DFT results

At the LDA level, the Te (001) surface (space group Pm-3m) (16.2 Å film) shows a WF of 4.8 eV. When Te (P3121) is measured, the work function is 4.8 eV (photoelectric).